{"compound": "Mn(SCN)2", "space_group": "C2/m", "method": "r²SCAN+rVV10", "calculated density [g/cc]": 2.33, "formation energy ΔEcp relative to the most competing phases [meV per atom]": 268, "energy of cohesion [eV/atom]": 5.03}